We ran r²SCAN on MnWN2 (Pbcm, #57) and found that its spin-orbit-corrected cohesive energy E_coh is 5.71 eV/atom.
When KOsOF4 (C2/m, #12) is calculated with r²SCAN, the spin-orbit-corrected cohesive energy E_coh is 4.38 eV/atom.
We ran r²SCAN on CaIrO3 (P6322, #182) and found that its spin-orbit-corrected cohesive energy E_coh is 5.24 eV/atom.
When C8H16Cl2O2Pt (C2/c, #15) is calculated with r2SCAN+rVV10, the spin-orbit-corrected cohesive energy E_coh is 4.17 eV/atom.
When K2HfCl2F4 (C2/m) is calculated with r²SCAN, the spin-orbit-corrected cohesive energy E_coh is 4.74 eV/atom.
When ZrNiIrAl (F-43m, #216) is calculated with r²SCAN, the spin-orbit-corrected cohesive energy E_coh is 5.84 eV/atom.
We ran r²SCAN on LiTaRuSi (F-43m) and found that its spin-orbit-corrected cohesive energy E_coh is 5.50 eV/atom.
We ran r²SCAN on LiScPtSi (F-43m, #216) and found that its spin-orbit-corrected cohesive energy E_coh is 4.82 eV/atom.